First-principles data

monoclinic In2AlGaP3As (Cm), -1% isotropic strain within the (010) plane
functional: r2SCAN meta-GGA
total energy per atom referenced to zero strain: 2.278 meV per atom
avg. in-plane stress (+ = tension): -1.562 GPa